Relaxed structures from a DFT study of randomly placed F atoms on Ir sites in IrAl (Pm-3m); 11.8 per 100 lattice sites, or 24% of the Ir sites

They can include metastable forms, forms that only their symmetry keeps from distorting, and reference structures, such as a clean host or a free molecule. Many lattices were held, and may come from another functional. Learned potentials proposed many of the starting structures, and made any amorphous part.

A periodic cell (106 Al, 25 F and 81 Ir atoms), relaxed in PBEsol with the lattice free:
212
Lattice="0.0269 -11.9454 5.9716 3.0647 -6.0352 -12.0543 15.0183 2.9462 2.9729" pbc="T T T"
Al 4.694 -7.593 -10.731
F 3.178 -9.254 -10.061
Ir 3.335 -6.221 -9.371
Ir 6.236 -6.042 -9.218
Ir 6.221 -9.013 -9.096
Ir 9.137 -5.992 -9.145
Ir 12.076 -6.029 -9.075
Al 4.772 -4.523 -7.95
F 3.013 -4.128 -7.87
Al 4.637 -7.693 -7.747
Al 4.595 -13.518 -7.577
Al 4.532 -10.419 -7.614
Al 13.609 -7.57 -7.603
Al 7.597 -7.462 -7.583
Al 10.603 -7.501 -7.579
Al 7.659 -4.527 -7.617
Al 10.559 -4.53 -7.555
Al 13.582 -4.505 -7.581
Al 7.509 -10.327 -7.452
Al 16.478 -4.456 -7.547
F 5.316 -4.766 -6.285
Ir 6.092 -14.973 -6.179
Ir 3.067 -15.082 -6.134
Ir 6.331 -12.05 -6.148
Ir 9.14 -11.937 -6.079
Ir 12.081 -8.958 -6.094
F 5.573 -7.331 -6.149
Ir 9.082 -6.058 -6.083
Ir 12.086 -5.975 -6.071
Ir 15.05 -6.023 -6.11
F 7.359 -3.427 -6.1
Ir 12.006 -3.03 -6.136
F 13.36 -12.049 -5.981
Ir 3.072 -9.077 -6.039
Ir 9.072 -8.982 -6.004
F 3.924 -12.064 -5.768
F 9.127 -15.39 -5.509
F 3.742 -6.011 -5.086
F 15.024 -10.217 -4.883
Al 16.953 -4.848 -4.906
F 14.73 -2.992 -4.911
Al 10.733 -13.444 -4.781
Al 4.673 -16.48 -4.743
Al 7.661 -16.419 -4.737
Al 13.259 -10.625 -4.721
Al 4.504 -4.384 -4.652
Al 13.602 -13.514 -4.631
Al 10.549 -10.558 -4.567
Al 4.545 -10.544 -4.637
Al 7.453 -10.37 -4.622
Al 16.608 -7.571 -4.627
Al 10.6 -7.487 -4.556
Al 13.644 -7.472 -4.558
Al 7.534 -7.431 -4.591
Al 7.652 -4.518 -4.597
Al 10.484 -4.478 -4.629
Al 10.419 -1.603 -4.603
Al 13.492 -1.566 -4.588
Al 16.25 -1.616 -4.646
Al 4.39 -13.582 -4.53
Al 7.746 -13.386 -4.537
Al 4.57 -7.507 -4.54
Al 13.679 -4.57 -4.501
Al 1.571 -4.323 -4.521
F 15.112 -12.442 -4.444
Al 16.841 -10.362 -4.402
F 16.858 -3.178 -4.042
Ir 15.085 -15.087 -3.17
Ir 6.206 -14.941 -3.225
Ir 6.004 -11.984 -3.203
Ir 11.983 -3.056 -3.153
Ir 12.089 -14.978 -3.137
F 9.693 -11.519 -3.094
Ir 3.05 -8.958 -3.071
Ir 6.037 -8.951 -3.057
Ir 12.061 -9.046 -3.079
Ir 9.001 -8.858 -3.072
Ir 6.12 -5.979 -3.052
Ir 12.041 -6.008 -3.088
F 2.68 -4.979 -3.108
Ir 6.045 -3.127 -3.14
Ir 9.159 -14.948 -3.017
Ir 12.182 -12.08 -3.037
Ir 9.083 -5.936 -3.047
F 14.91 -4.584 -2.979
Ir 8.994 -3.001 -2.959
Ir 3.016 -12.029 -2.936
Ir 15.055 -8.893 -2.934
F 2.441 -2.763 -2.645
Al 16.358 -4.931 -1.812
F 16.421 -3.147 -1.786
Al 16.536 -13.505 -1.651
Al 7.653 -13.41 -1.699
Al 7.56 -10.508 -1.657
Al 13.563 -1.689 -1.677
Al 4.572 -1.524 -1.723
Al 4.644 -13.581 -1.565
Al 13.735 -13.524 -1.642
Al 13.615 -10.555 -1.631
Al 16.646 -10.646 -1.581
Al 4.559 -10.458 -1.586
Al 10.483 -10.54 -1.605
Al 16.628 -7.645 -1.573
Al 7.559 -7.479 -1.553
Al 10.568 -7.507 -1.576
Al 4.497 -7.374 -1.625
Al 13.639 -7.387 -1.6
Al 1.644 -4.533 -1.568
Al 1.566 -1.511 -1.602
Al 7.367 -1.476 -1.632
Al 10.448 -13.538 -1.521
Al 1.566 -10.442 -1.519
Al 1.609 -7.429 -1.534
Al 7.551 -4.469 -1.469
Al 10.614 -4.455 -1.506
Al 4.676 -4.444 -1.466
Al 13.445 -4.423 -1.508
Al 10.619 -1.564 -1.466
Ir 6.095 -12.026 -0.27
F 6.746 -2.771 -0.246
Ir 3.09 -0.054 -0.151
Ir 11.997 -12.049 -0.136
Ir 15.034 -11.986 -0.106
Ir 12.064 -9.066 -0.123
Ir 9.045 -9.009 -0.09
Ir 3.108 -8.917 -0.05
Ir 9.075 -5.984 -0.072
Ir 12.064 -6.035 -0.114
Ir 14.867 -0.167 -0.132
Ir 5.976 -0.055 -0.066
Ir 8.99 -12.003 -0.018
Ir 3.12 -11.878 -0.018
Ir 6.078 -9 -0.024
Ir 15.059 -9.006 -0.048
Ir 6.119 -6.029 -0.049
Ir 15.061 -5.965 0.004
Ir 3.167 -5.94 0.042
Ir 3.105 -3.062 0.017
F 11.98 -1.508 -0.049
Ir 8.941 -0.131 -0.026
Ir 2.959 -14.723 0.11
Ir 9.205 -3.054 0.054
Ir 14.846 -3.039 0.116
Al 10.554 -10.544 1.412
Al 13.552 -10.535 1.4
Al 16.549 -10.523 1.403
Al 1.578 -10.428 1.436
Al 10.56 -7.582 1.377
Al 13.576 -7.582 1.386
Al 4.75 -4.402 1.415
Al 4.63 -1.587 1.4
Al 7.463 -1.592 1.443
Al 10.555 1.362 1.41
Al 13.443 1.404 1.373
Al 4.593 -13.483 1.48
Al 7.497 -13.458 1.467
Al 1.558 -13.377 1.498
Al 4.637 -10.504 1.473
Al 7.549 -10.548 1.482
Al 1.612 -7.462 1.465
Al 7.604 -7.462 1.475
Al 4.658 -7.421 1.502
Al 1.536 -4.453 1.527
Al 10.638 -4.489 1.466
Al 13.514 -4.525 1.541
Al 13.377 -1.615 1.503
Al 10.521 -1.457 1.519
Al 7.467 -4.614 1.594
F 12.095 -3.134 1.712
F 6.115 -11.516 2.369
Ir 15.016 -0.076 2.652
Ir 12.09 -6.209 2.766
Ir 12.068 -12.063 2.876
Ir 15.052 -12.031 2.9
Ir 3.04 -11.823 2.919
Ir 12.051 -9.113 2.907
Ir 9.065 -9.039 2.935
Ir 15.061 -9.004 2.925
Ir 3.18 -8.864 2.948
Ir 9.154 -6.017 2.927
Ir 9.12 -12.022 2.993
Ir 6.172 -8.929 2.984
F 5.254 -6.25 3.037
Ir 0.043 -6.049 2.999
Ir 15.085 -6.013 2.964
Ir 2.915 -5.901 3.044
Ir 8.985 -3.007 2.958
Ir 15.144 -2.998 2.987
Ir 12.045 -0.037 2.979
Ir 6.067 -2.99 3.071
Al 13.513 -10.589 4.404
Al 1.559 -10.478 4.431
Al 4.637 -10.454 4.401
Al 10.554 -7.527 4.421
Al 13.541 -7.511 4.442
Al 10.416 -4.442 4.443
F 11.972 -2.79 4.36
Al 10.616 -10.631 4.473
Al 7.541 -10.484 4.465
Al 4.772 -7.537 4.529
Al 7.599 -4.586 4.509
Al 13.717 -4.534 4.474
Al 7.629 -7.447 4.557
Al 13.508 -1.611 4.556
F 12.064 -4.935 5.057
Ir 9.173 -9.063 5.907
Ir 15.023 -9.074 5.882
Ir 12.071 -9.047 5.87
Ir 15.122 -6.102 5.924
Al 7.568 -10.417 7.362
Al 13.513 -7.489 7.389
Ir 15.03 -9.066 8.811

A periodic cell (106 Al, 25 F and 81 Ir atoms), relaxed in PBEsol with the lattice free:
212
Lattice="0.0092 -11.9508 5.9699 3.0621 -6.0367 -12.0575 15.0236 2.9677 2.9678" pbc="T T T"
Al 4.698 -7.595 -10.735
F 3.167 -9.257 -10.041
Ir 3.333 -6.224 -9.375
Ir 6.238 -6.045 -9.233
Ir 6.224 -9.013 -9.12
Ir 9.135 -5.98 -9.14
Ir 12.092 -6.021 -9.063
Al 4.773 -4.515 -7.967
F 3.005 -4.156 -7.897
Al 4.638 -7.692 -7.761
Al 4.581 -13.522 -7.574
Al 4.534 -10.406 -7.621
Al 13.617 -7.584 -7.588
Al 7.599 -7.461 -7.598
Al 10.598 -7.491 -7.581
Al 7.658 -4.517 -7.626
Al 10.56 -4.523 -7.555
Al 13.59 -4.485 -7.578
Al 7.505 -10.321 -7.463
Al 16.478 -4.431 -7.543
F 5.342 -4.797 -6.313
Ir 6.079 -14.975 -6.183
Ir 6.318 -12.038 -6.153
Ir 3.038 -15.09 -6.14
Ir 9.122 -11.939 -6.076
F 13.352 -11.909 -6.059
Ir 12.046 -8.933 -6.069
F 5.555 -7.337 -6.149
Ir 9.077 -6.051 -6.085
Ir 12.089 -5.961 -6.064
Ir 15.042 -5.976 -6.087
F 7.369 -3.416 -6.111
Ir 12.006 -3.018 -6.135
Ir 3.065 -9.081 -6.031
Ir 9.054 -8.97 -6.013
F 3.935 -12.101 -5.769
F 9.119 -15.437 -5.534
F 15.048 -10.228 -5.031
F 3.75 -5.982 -5.048
Al 16.963 -4.817 -4.901
F 14.737 -2.969 -4.907
Al 4.655 -16.489 -4.759
Al 10.722 -13.44 -4.785
Al 7.651 -16.43 -4.743
Al 13.305 -10.559 -4.656
Al 4.523 -4.347 -4.715
Al 16.249 -1.618 -4.656
Al 13.584 -13.517 -4.626
Al 10.559 -10.551 -4.592
Al 4.535 -10.544 -4.638
Al 7.443 -10.36 -4.627
Al 16.605 -7.553 -4.613
Al 13.636 -7.456 -4.554
Al 7.52 -7.418 -4.593
Al 7.653 -4.509 -4.604
Al 10.484 -4.469 -4.63
Al 10.428 -1.591 -4.604
Al 13.489 -1.548 -4.594
Al 4.37 -13.594 -4.531
Al 7.729 -13.393 -4.548
F 15.079 -12.437 -4.536
Al 4.554 -7.508 -4.54
Al 10.579 -7.464 -4.544
Al 13.668 -4.544 -4.482
Al 1.584 -4.31 -4.54
Al 16.816 -10.334 -4.417
F 16.855 -3.161 -4.007
Ir 15.077 -15.07 -3.179
Ir 6.195 -14.946 -3.238
Ir 5.995 -11.983 -3.211
Ir 6.026 -3.118 -3.198
Ir 12.077 -14.979 -3.134
F 9.699 -11.517 -3.102
Ir 3.037 -8.961 -3.068
Ir 12.039 -9.028 -3.07
Ir 6.025 -8.943 -3.06
Ir 8.989 -8.85 -3.075
Ir 12.034 -5.991 -3.078
F 2.667 -4.811 -3.072
Ir 11.98 -3.042 -3.144
Ir 9.147 -14.942 -3.027
Ir 12.185 -12.074 -3.048
Ir 6.112 -5.963 -3.044
Ir 9.071 -5.92 -3.045
F 14.924 -4.542 -2.968
Ir 8.989 -2.991 -2.961
F 2.396 -2.461 -2.975
Ir 3.004 -12.032 -2.938
Ir 15.043 -8.871 -2.948
Al 16.357 -4.912 -1.802
Al 16.519 -13.487 -1.665
Al 7.643 -13.405 -1.712
Al 7.556 -10.5 -1.671
F 16.463 -3.122 -1.719
Al 13.606 -1.701 -1.716
Al 4.577 -1.535 -1.725
Al 4.645 -13.586 -1.583
Al 13.729 -13.518 -1.643
Al 16.626 -10.631 -1.595
Al 4.545 -10.461 -1.591
Al 10.471 -10.536 -1.617
Al 13.614 -10.544 -1.635
Al 16.621 -7.631 -1.575
Al 7.546 -7.467 -1.558
Al 10.55 -7.493 -1.572
Al 4.483 -7.379 -1.63
Al 13.619 -7.381 -1.596
Al 1.558 -1.528 -1.589
Al 7.376 -1.47 -1.644
Al 10.437 -13.529 -1.53
Al 1.552 -10.453 -1.513
Al 1.587 -7.447 -1.527
Al 1.585 -4.58 -1.525
Al 4.59 -4.46 -1.543
Al 7.517 -4.446 -1.464
Al 10.593 -4.444 -1.5
Al 13.431 -4.419 -1.497
Al 10.622 -1.559 -1.459
F 6.723 -2.953 -0.475
Ir 6.09 -12.018 -0.286
Ir 3.1 -0.05 -0.16
Ir 11.985 -12.041 -0.143
Ir 15.022 -11.978 -0.108
Ir 12.053 -9.062 -0.125
Ir 9.031 -9.002 -0.095
Ir 15.049 -9.001 -0.051
Ir 6.088 -6.036 -0.054
Ir 9.051 -5.965 -0.074
Ir 12.046 -6.024 -0.104
Ir 3.061 -3.054 -0.057
Ir 14.848 -0.193 -0.117
Ir 6 -0.094 -0.063
Ir 2.962 -14.715 0.046
Ir 8.981 -11.996 -0.025
Ir 3.109 -11.879 -0.007
Ir 6.069 -9.004 -0.032
Ir 3.094 -8.923 -0.049
Ir 3.152 -5.954 0.038
Ir 15.054 -5.972 -0.002
Ir 8.95 -0.114 -0.027
Ir 9.188 -3.029 0.085
Ir 14.834 -3.047 0.124
F 11.928 -1.539 0.07
Al 4.624 -13.473 1.41
Al 10.544 -10.543 1.408
Al 13.543 -10.535 1.398
Al 16.535 -10.508 1.381
Al 1.558 -10.434 1.434
Al 10.545 -7.583 1.367
Al 13.566 -7.587 1.384
Al 4.729 -4.391 1.378
Al 4.63 -1.599 1.368
Al 10.563 1.379 1.414
Al 13.448 1.418 1.367
Al 7.494 -13.454 1.456
Al 1.57 -13.399 1.506
Al 4.64 -10.494 1.469
Al 7.536 -10.55 1.474
Al 1.604 -7.469 1.472
Al 7.581 -7.46 1.459
Al 4.649 -7.423 1.503
Al 1.545 -4.452 1.523
Al 10.62 -4.485 1.49
Al 13.502 -4.529 1.536
Al 13.364 -1.617 1.507
Al 7.509 -1.544 1.497
Al 10.53 -1.448 1.526
Al 7.456 -4.596 1.579
F 12.097 -3.181 1.818
F 6.122 -11.523 2.363
Ir 14.997 -0.061 2.655
Ir 12.079 -6.243 2.761
Ir 15.009 2.896 2.834
Ir 12.06 -12.064 2.888
Ir 15.054 -12.022 2.901
Ir 3.058 -11.766 2.929
Ir 12.044 -9.127 2.905
Ir 9.046 -9.043 2.924
Ir 15.059 -9.003 2.926
Ir 9.126 -6.027 2.916
Ir 9.112 -12.019 2.99
Ir 3.165 -8.854 2.952
Ir 6.16 -8.928 2.983
F 5.241 -6.246 3.045
Ir 0.063 -6.038 3.022
Ir 15.061 -5.999 2.967
Ir 2.922 -5.902 3.039
Ir 6.069 -2.971 3.036
Ir 9 -3.013 2.994
Ir 15.133 -2.995 3.005
Ir 12.051 -0.011 2.988
Al 13.512 -10.59 4.41
Al 1.536 -10.482 4.436
Al 4.647 -10.446 4.411
Al 10.539 -7.567 4.389
Al 13.541 -7.512 4.443
Al 10.606 -10.633 4.479
Al 7.532 -10.482 4.462
Al 4.761 -7.535 4.531
Al 7.514 -4.565 4.478
Al 13.741 -4.483 4.507
F 12.046 -2.643 4.488
Al 7.617 -7.437 4.557
Al 10.236 -4.555 4.576
Al 13.55 -1.538 4.594
F 12.017 -4.86 4.815
Ir 15.024 -9.071 5.878
Ir 9.163 -9.049 5.909
Ir 12.061 -9.047 5.865
Ir 15.109 -6.085 5.919
Al 7.56 -10.417 7.369
Al 13.5 -7.477 7.382

A periodic cell (106 Al, 25 F and 81 Ir atoms), relaxed in PBEsol with the lattice free:
212
Lattice="-3.0208 12.025 6.0529 2.9027 -5.983 11.9887 14.875 2.9944 -0.0886" pbc="T T T"
Al 13.5 4.327 1.238
Al 4.488 1.517 1.444
Al 7.527 1.472 1.41
Al 10.389 1.515 1.431
Al 1.342 1.584 1.537
Al 7.429 4.529 1.503
Al 10.515 4.57 1.49
Ir 11.933 2.964 2.841
F 13.627 5.969 2.841
Ir 2.944 0.026 2.92
Ir 5.989 -0.002 2.948
Ir 5.967 2.983 2.911
Ir 8.927 5.968 2.945
Ir 2.972 2.976 2.957
Ir 8.953 3.003 3.041
Ir 14.84 2.974 2.958
Ir -0.057 6.075 3.032
Ir 5.907 5.986 3.092
F 11.791 7.401 3.099
Al 13.332 4.627 4.217
Al 1.215 4.27 4.324
F 2.967 6.16 4.322
Al 4.526 1.463 4.413
Al 1.443 1.558 4.415
Al 10.58 4.457 4.414
Al 4.21 4.658 4.377
Al 13.286 7.613 4.392
Al 7.413 10.417 4.392
Al 10.439 10.355 4.408
Al 1.556 -1.516 4.536
Al 4.438 -1.455 4.496
Al 7.437 1.502 4.484
Al 10.509 1.513 4.487
Al 13.322 1.548 4.483
Al 7.373 4.436 4.494
Al -1.59 7.452 4.542
Al 7.471 7.495 4.5
Al 10.296 7.616 4.534
Al 1.529 7.436 4.605
Al 4.44 7.601 4.643
Al 4.484 10.503 4.582
Ir 15.013 3.024 5.839
Ir 11.942 6.045 5.806
F 3.076 -1.39 5.939
Ir 8.992 -0.021 5.947
Ir 14.815 0.031 5.917
F 4.303 2.439 5.922
Ir 8.989 5.855 5.884
Ir 11.852 -0.158 6.02
Ir 6.07 -0.059 5.969
Ir -0.082 2.944 6.028
Ir 9.066 2.911 5.987
F 6.542 3.549 5.96
F 3.215 4.474 5.984
Ir -0.019 5.978 6.016
Ir 5.848 6.061 6.011
F 8.445 10.376 5.964
Ir 11.792 11.845 5.995
Ir 0.066 12.065 5.995
Ir 2.999 12.063 6.019
F 12.385 2.774 6.129
F 7.228 8.431 6.069
Ir 11.849 8.949 6.06
Ir -0.094 9.039 6.068
Ir 2.91 9.088 6.058
F 6.043 10.448 6.067
F -2.348 11.708 6.071
F 7.367 12.36 6.081
F 2.794 0.901 6.911
Al 13.144 4.276 7.183
Al 4.471 -1.496 7.356
Al 13.261 1.485 7.379
Al 4.375 7.539 7.444
Al 10.227 7.604 7.384
Al 10.299 13.436 7.36
F 2.941 -3.232 7.454
Al 7.508 -1.485 7.501
Al 7.457 1.468 7.454
Al 10.437 1.502 7.467
Al 4.378 1.568 7.51
Al 7.444 4.569 7.454
Al 10.452 4.583 7.494
Al 4.278 4.712 7.501
Al 1.496 7.468 7.465
Al 13.37 7.474 7.528
Al 1.429 10.55 7.528
Al 4.487 10.517 7.472
Al 7.394 10.517 7.539
Al 10.317 10.507 7.493
Al -1.649 10.552 7.504
Al 1.301 -1.499 7.565
Al 10.401 -1.516 7.604
Al 1.343 4.485 7.588
Al 7.564 7.382 7.576
Al -1.52 7.52 7.576
Al 1.317 1.675 7.745
F 11.148 6.214 8.235
F 2.922 -1.106 8.319
Ir 5.978 3.024 8.835
Ir 14.713 2.995 8.756
Ir 5.892 -2.928 8.933
Ir 14.811 -0.071 8.923
Ir 5.746 0.042 8.913
Ir 8.889 3.106 8.888
Ir 8.901 -3.012 8.987
Ir 11.836 0.106 8.99
F 8.307 0.492 8.959
Ir 2.976 3.149 9.045
Ir 5.887 6.014 8.981
Ir -0.068 6.082 9.042
F 13.464 6.17 8.986
Ir 5.906 9.012 9.035
Ir 8.881 9.041 8.986
Ir -0.056 9.087 9.018
Ir 2.928 9.052 9.035
Ir 11.86 9.073 9.05
Ir 5.922 12.013 9.011
Ir 8.869 12.011 9.033
Ir 11.822 12.049 8.98
Ir 11.775 3.075 9.072
Ir 2.848 6.079 9.09
F 9.486 5.951 9.609
Al 4.312 -4.407 10.338
Al 13.445 4.611 10.32
Al 4.368 -1.464 10.428
Al 13.23 -1.496 10.42
Al 16.418 -1.511 10.381
Al 10.335 -1.436 10.402
Al 4.252 1.455 10.441
Al 10.368 7.463 10.431
Al 13.316 7.484 10.425
Al 7.404 -1.485 10.456
Al 7.323 1.518 10.476
Al 10.287 1.475 10.453
Al 1.44 1.563 10.533
Al 13.388 1.551 10.461
Al 16.176 1.733 10.487
Al 7.319 4.51 10.498
Al 10.346 4.543 10.488
Al 4.41 7.533 10.522
Al 7.388 7.482 10.472
Al 4.457 10.496 10.522
Al 7.393 10.476 10.523
Al 10.353 10.517 10.513
Al 13.378 10.624 10.523
Al 1.389 4.396 10.557
Al 4.396 4.557 10.575
Al 1.35 7.642 10.596
F 5.092 2.97 11.317
F 13.929 3.046 11.494
Ir 14.756 -2.956 11.809
Ir 2.913 -2.96 11.886
Ir 5.845 -3.039 11.922
Ir 8.866 -2.959 11.923
Ir 5.897 -0.042 11.922
Ir 14.861 0.038 11.911
Ir 8.782 3.005 11.885
Ir 11.802 -2.874 12.022
Ir 2.953 -0.029 12.049
Ir 8.837 0.012 12.041
Ir 11.844 0.088 11.956
Ir 11.679 3.014 12.04
Ir -0.071 6.014 11.974
Ir 2.886 6.047 12.044
Ir 11.799 5.967 11.953
Ir 14.756 6.028 12.023
Ir 5.871 6.062 12.042
Ir 8.883 8.898 11.976
Ir 2.956 9.027 12.024
Ir 11.834 9.01 12.003
Ir 8.753 5.975 12.142
Ir 5.947 9.032 12.081
F 3.478 2.988 12.815
Al 16.414 1.384 13.428
Al 1.339 1.461 13.411
Al 7.21 4.379 13.429
Al 13.305 7.476 13.446
Al 13.352 10.567 13.414
Al 7.298 -1.452 13.499
Al 4.483 1.495 13.522
Al 7.203 1.516 13.474
Al 10.274 1.503 13.483
Al 1.425 4.482 13.499
Al 4.38 4.53 13.533
Al 10.27 4.477 13.495
Al 13.324 4.485 13.54
Al 4.381 7.524 13.54
Al 10.341 7.453 13.495
Al 1.369 7.564 13.491
Al 10.309 10.454 13.531
Al 4.454 -1.456 13.568
Al 13.418 1.432 13.554
F 14.766 3.191 13.612
Al 7.441 7.584 13.632
Ir 11.772 2.972 14.936
Ir 8.739 2.949 14.964
Ir 8.815 5.94 15.044
Ir -0.055 6.005 14.955
Ir 2.862 6.038 15.029
Ir 5.893 6.048 15.036
Ir 11.8 6.004 15.006
Ir 14.766 6.028 15.021
Ir 12.027 8.971 14.969
F 9.668 9.247 15.01
Ir 5.785 3.058 15.067
Ir 2.829 3.025 15.214
Al 4.352 4.568 16.53
Al 10.212 7.453 16.546
Al 4.37 7.551 16.495
Al 1.275 4.576 16.599
Al 13.241 7.435 16.608
Al 7.483 7.541 16.554

A periodic cell (106 Al, 25 F and 81 Ir atoms), relaxed in PBEsol with the lattice free:
212
Lattice="-0.0421 -6.0643 12.0121 -8.9477 9.0012 5.99 -11.9121 -9.0282 -2.927" pbc="T T T"
Al -13.389 -7.502 -1.58
Al -10.466 -7.523 -1.52
Ir -11.969 -9.004 -0.006
Ir -8.998 -6.138 -0.022
Ir -14.959 -6.012 -0.001
Ir -8.906 -3.079 0.03
Ir -5.966 -3.233 0.066
Al -13.349 -7.392 1.337
F -11.976 -5.907 1.299
Al -1.527 -1.451 1.398
Al -10.399 -7.682 1.53
Al -10.392 -4.624 1.518
Al -4.451 -4.581 1.526
Al -13.34 -4.536 1.488
Al -4.528 -1.55 1.512
Al -7.473 -1.495 1.485
Al -10.325 -1.429 1.454
Al -7.523 -4.67 1.559
Al -16.461 -4.588 1.554
Al -13.404 -1.475 1.591
Ir -3.02 0.134 2.676
Ir -11.93 -11.909 2.942
Ir -11.849 -3.028 2.934
Ir -2.969 -2.966 2.938
Ir -6.027 3.002 2.876
F -11.534 -7.417 3.02
Ir -14.864 -6.084 2.962
Ir -5.96 -6.086 2.991
Ir -14.862 -3.097 3.017
Ir -17.886 -3.047 3.024
Ir -8.89 -2.953 2.979
Ir -5.988 -3.041 2.987
Ir -17.907 -0.014 2.961
Ir -11.807 -0.019 2.971
Ir -5.927 0.042 2.955
Ir -8.931 -9.128 3.075
F -10.081 -5.65 3.083
Ir -8.864 0.021 3.137
F -13.151 -9.021 3.369
F -15.045 0.009 3.762
F -11.533 2.985 4.217
Al -13.568 1.256 4.291
Al -13.218 -4.669 4.397
Al -16.445 -4.644 4.441
Al -16.35 -1.516 4.445
Al -4.481 -1.539 4.431
Al -1.501 -1.451 4.423
Al -16.4 1.397 4.444
Al -13.426 -10.471 4.519
Al -10.484 -10.477 4.522
Al -13.406 -7.569 4.532
Al -7.578 -7.468 4.514
Al -7.513 -4.568 4.461
Al -4.502 -4.524 4.483
Al -19.365 -1.565 4.512
Al -13.296 -1.645 4.503
Al -10.445 1.488 4.503
Al -7.499 1.613 4.455
Al -4.553 1.598 4.477
Al -13.367 4.445 4.496
Al -7.459 4.38 4.491
Al -10.423 4.479 4.485
Al -10.433 -7.597 4.551
Al -10.492 -4.485 4.565
Al -10.415 -1.568 4.553
Al -7.376 -1.422 4.585
F -3.025 -0.481 5.038
F -6.19 1.759 5.84
Ir -15.061 -3.066 5.931
Ir -2.919 -3.136 5.938
Ir -5.913 -2.984 5.946
Ir -11.972 0.044 5.876
Ir -11.969 -12.001 5.972
Ir -14.808 -5.997 5.982
Ir -6.031 -5.991 5.986
Ir -17.916 -3.064 6.005
Ir -8.896 -3.01 5.982
F -12.77 -2.752 6.04
Ir -17.861 -0.093 5.97
Ir -15.017 2.73 6.02
Ir -8.971 5.921 5.965
Ir -11.95 6.166 5.964
Ir -8.909 8.921 5.952
Ir -8.943 -9.068 6.098
Ir -11.879 -6.07 6.072
Ir -8.976 -6.019 6.089
Ir -9.013 0.035 6.126
Ir -8.996 2.952 6.063
F -12.572 3.581 6.06
Ir -14.868 -9.037 6.153
Ir -11.9 -9.042 6.153
Ir -14.862 -0.138 6.327
F -4.742 0.075 6.319
Al -4.509 -4.53 7.437
Al -1.457 -4.526 7.418
Al -7.351 -1.369 7.393
Al -4.382 -1.426 7.414
Al -4.514 -7.525 7.537
Al -16.344 -4.573 7.549
Al -10.44 -4.398 7.546
Al -16.456 -1.61 7.535
Al -7.362 1.53 7.49
Al -4.353 1.481 7.505
Al -7.434 4.398 7.479
Al -13.395 -10.615 7.576
Al -10.526 -10.633 7.638
Al -10.423 -7.567 7.6
Al -16.298 -7.493 7.621
Al -13.386 -7.514 7.606
Al -7.406 -7.455 7.636
Al -13.432 -4.676 7.626
Al -7.411 -4.52 7.551
Al -10.45 -1.59 7.573
Al -19.426 -1.456 7.555
Al -13.19 -1.525 7.621
Al -13.285 1.433 7.568
Al -16.529 1.489 7.625
Al -10.553 1.485 7.602
Al -10.402 4.419 7.56
Ir -2.832 -5.976 8.803
Ir -5.865 -2.85 8.837
Ir -14.899 -3.043 8.882
Ir -2.956 -3.023 8.906
F -12.712 0.02 8.867
Ir -8.952 6.008 8.931
Ir -8.983 -12.126 9.009
Ir -6.001 -9.061 9.049
Ir -17.923 -3.111 9.049
Ir -8.952 0.094 9.024
Ir -5.882 2.981 9.025
Ir -14.83 -9.234 9.135
Ir -11.936 -9.074 9.122
Ir -8.961 -9.105 9.056
F -15.393 -6.593 9.083
Ir -11.895 -6.069 9.114
Ir -8.929 -6.063 9.064
Ir -17.972 -6.018 9.094
Ir -11.972 -3.129 9.102
Ir -5.955 0.087 9.081
Ir -11.921 3.034 9.058
Ir -15.075 -0.095 9.192
F -8.624 -2.713 9.397
F -5.101 -5.859 9.599
Al -7.661 -4.248 10.218
Al -1.334 -4.648 10.314
F -12.194 -12.058 10.426
Al -4.546 -4.294 10.395
Al -10.576 -1.466 10.389
Al -7.492 -1.454 10.405
F -8.826 3.112 10.35
Al -10.384 4.424 10.429
Al -7.461 4.483 10.409
Al -4.639 -7.563 10.494
Al -4.434 -1.546 10.524
Al -10.597 1.347 10.458
Al -13.431 1.411 10.508
Al -7.521 1.551 10.549
Al -10.468 -10.625 10.554
Al -7.507 -10.637 10.551
Al -16.353 -7.55 10.58
Al -13.389 -7.542 10.588
Al -10.367 -7.512 10.632
Al -7.504 -7.511 10.568
Al -19.411 -4.556 10.59
Al -13.526 -4.573 10.568
Al -10.361 -4.616 10.609
Al -16.307 -4.477 10.607
Al -16.398 -1.66 10.642
Al -13.398 -10.595 10.679
Al -13.545 -1.703 10.712
F -5.984 -6.638 11.392
F -14.961 -2.577 11.746
F -3.91 -5.328 11.75
F -2.016 -3.7 11.804
Ir -6.113 -2.989 11.869
Ir -12.002 2.892 11.938
Ir -11.91 -9.034 12.041
Ir -11.846 -3.062 12.041
Ir -8.991 -2.983 12.024
Ir -8.987 -0.055 12
Ir -5.918 0.031 12.032
Ir -14.939 -9.103 12.074
Ir -14.88 -6.098 12.106
Ir -17.82 -6.04 12.053
Ir -11.948 -6.008 12.072
Ir -17.984 -3.062 12.063
Ir -12.002 -0.101 12.076
Ir -14.965 0.102 12.088
F -7.934 -6.132 12.292
F -8.958 3.592 12.691
Al -4.591 -4.499 13.312
Al -7.588 -4.599 13.365
Al -4.485 -1.639 13.396
Al -10.418 1.474 13.433
Al -19.524 -4.574 13.508
Al -16.29 -4.493 13.492
Al -16.375 -1.618 13.52
Al -7.505 -1.532 13.493
Al -7.443 1.451 13.483
Al -16.382 -7.582 13.583
Al -10.354 -4.548 13.557
Al -13.394 -4.44 13.575
Al -13.359 -1.666 13.648
Al -10.512 -1.576 13.572
F -8.865 2.234 14.394
F -9.958 -3.007 14.712
Ir -6.016 -0.071 15
Ir -14.919 -3.036 15.114
Ir -8.986 -0.181 15.063
Ir -11.931 0.033 15.085
Al -7.501 1.454 16.438
Al -10.545 1.606 16.535
